First-principles data

r2SCAN run on WO₃ (P3, No. 143), (101̄0) facet finished: surface energy per unit area = 0.60 J/m2